Simulation summary

SnGeSi2O8 in C2
functional: PBE+D3(BJ)
average electron effective mass: 0.59 m_e

MoO2Br2 (molybdenum dibromide dioxide) in Cc
functional: vdW-DF2
average electron effective mass: 1.04 m_e

LiBiCl4 in C2/m
functional: RPBE+D3
average electron effective mass: 0.81 m_e

Bi2S2Se in P2/m
functional: PBE+D3(BJ)
remark: doubtful: the gap is so narrow that the bands may be inverted
average electron effective mass: 0.15 m_e

ordered ZnS0.8Te0.2 in I-4m2
functional: LDA
average electron effective mass: 0.13 m_e

Sc2Al5InO12 in R3
functional: GGA-PBE
average electron effective mass: 0.53 m_e

Ti2N2O in Cmc21
functional: r²SCAN
average electron effective mass: 0.93 m_e

Bi2Te2S in R-3m, two-dimensional (2D) nanosheet, 3 layers
functional: PBEsol+D3(BJ)
average electron effective mass: 0.08 m_e

Mg4S3Te in Pm
functional: GGA-PBEsol
average electron effective mass: 0.23 m_e

Sn4TeS3Se4 in P3m1, two-dimensional (2D) nanosheet, 1 layer
functional: optB86b-vdW
average electron effective mass: 0.32 m_e

In2AlGaO6 in R3
functional: r2SCAN+D3(BJ)
average electron effective mass: 0.26 m_e

ordered InSe0.5S0.5 in R3m, two-dimensional (2D) nanosheet, 2 layers
functional: PBE+D3(BJ)
average electron effective mass: 0.19 m_e

BP (boron phosphide) in P63/mmc, two-dimensional (2D) nanosheet, 2 layers
functional: GGA-PBE
average electron effective mass: 0.09 m_e

Te2MoO9 in P-3m1
functional: GGA-PBEsol
average electron effective mass: 0.23 m_e

YSc4AlIn2N8 in Pm
functional: GGA-PBEsol
average electron effective mass: 0.33 m_e

SnPtS2SeTe in Pm, two-dimensional (2D) nanosheet, 1 layer
functional: PBE+D3(BJ)
remark: doubtful: the gap is so narrow that the bands may be inverted
average electron effective mass: 0.44 m_e

W3Te5S in Cm
functional: LDA
average electron effective mass: 0.87 m_e

Pb2SO in Pmc21
functional: rVV10
average electron effective mass: 0.43 m_e

Ag2TaSbO6 in R-3
functional: AM05
average electron effective mass: 0.51 m_e

Ga2AlAs3 in Pm
functional: revPBE+D3(BJ)
average electron effective mass: 0.06 m_e

cubic strontium nickel tungstate
functional: r²SCAN
remark: doubtful
average electron effective mass: 0.81 m_e

MgZnSiGeO6 in R3
functional: GGA-PBE
average electron effective mass: 0.33 m_e

3R-molybdenum disulfide in R3m
functional: r2SCAN+D3(BJ)
remark: doubtful
average electron effective mass: 0.66 m_e
experiment: MoS2 (P63/mmc): electron mass 0.85 m_e (approximate, electron-doped surface layer, density of order 1e13 cm-2, ARPES)

Pb2ZrSnO6 in Fm-3m
functional: GGA-PBE
average electron effective mass: 0.29 m_e